Task: estimate the r²SCAN+U result for FeF5 (No. 63).
Answer: net moment 0.00 μB per atom